Computed values

With RPBE//rev-vdW-DF2, we obtain for the reaction Rh(cod)(Cp)* → Rh(Cp)* + cod* on Rh(211) (cod: 1,5-cyclooctadiene) (remark: DFT didn't follow the whole path) a saddle-point energy with respect to the gaseous reactant of 0.39 eV.
With PBEsol ΔSCF on r²SCAN+rVV10 geometries, we obtain for an N atom (in C2H6N; bonded to 2 C, and to Si of the surface) of the adsorbed product of the step HfCp(NMe2)3 → Hf(C5H5)(NMe2)2* + NMe2* on bare Si(100), with buckled dimers (p(2×2)) (coverage 0.85 per nm²) (remark: not checked against measurements; the product may have lower forms) a BE(N 1s) − BE(N 1s of N bound to 2 C and one Hf in gas-phase HfCp(NMe2)3) of 0.03 eV.
With harmonic transition-state theory on RPBE//rev-vdW-DF2, we obtain for CCN(a) → CN(a) + C(a), NiSi(111), Ni/Si termination (remark: the surface itself rearranges) a log10 of the reverse rate coefficient in s⁻¹ per surface site at 300 °C, for unit coverages of the reacting species of -1.9.
With transition-state theory on HSE06-D3(BJ)//r²SCAN+rVV10, we obtain for HfCl4 adsorbed on a full inhibitor layer of (dimethylamino)trimethylsilane (bound by SiMe3(NMe2) + H* → SiC3H9* + C2H7N; 2.8 per nm²) on OH-covered Cu$_{2}$O(100) (5.6 bridging OH per nm²), a model for native Cu oxide (lateral cell area: 1.43 nm²) (remark: not checked against measurements; with estimated vibrations) a log10 k$_{des}$ (k$_{des}$ in s⁻¹) for desorption of the intact molecule at 150 °C of 12.0 and a log10 k$_{des}$ (k$_{des}$ in s⁻¹) for desorption of the intact molecule at 250 °C of 12.9.
With HISS, we obtain for the iridium interstitial in wurtzite gallium nitride in P6$_{3}$mc (spin magnetic moments of 1 and 0 μB in charge states 0 and -1, respectively) (remark: such values missed their lab check) a Franck–Condon energy E$_{FC}$ in final charge state 0, from the ground-state geometry of initial charge state -1 of 0.64 eV, a Huang–Rhys factor on the q = 0 potential energy surface, starting from the q = -1 structure of 17, an effective vibrational quantum ħΩ at charge 0 along the generalized coordinate Q between charge states 0 and -1 of 33 meV, a Franck–Condon energy E$_{FC}$ in final charge state -1, from the ground-state geometry of initial charge state 0 of 0.66 eV, a Huang–Rhys factor on the q = -1 potential energy surface, starting from the q = 0 structure of 18 and an effective vibrational quantum ħΩ at charge -1 along the generalized coordinate Q between charge states 0 and -1 of 32 meV.
With r²SCAN+rVV10, we obtain for an F atom (bonded to Ru of the surface) of adsorbed atomic F on Ru(0001) slab with an ordered (2×2) overlayer of O adatoms in threefold hcp positions (¼ monolayer) (θ = 0.99 nm⁻²) a bond length between adsorbate F and surface Ru of 1.92 Å and a vertical distance above the highest heavy atom of the adsorbate-free surface of 0.7 Å.
With PBEsol ΔSCF on r²SCAN geometries, we obtain for fluorine on the oxygen site neighboring lithium on the zinc site in wurtzite zinc oxide (charge 0, atom: O with 1 Li at 1.93 Å and 3 Zn at 1.93 to 1.94 Å, 1.9 Å from the defect) (remark: such values missed their lab check) an O 1s XPS chemical shift relative to the defect-free host of -0.55 eV.
With ωB97M-V//PBE0-D3(BJ), we obtain for gaseous Ir(EtCp)(C2H4)2 an electronic ground-state spin multiplicity of 1.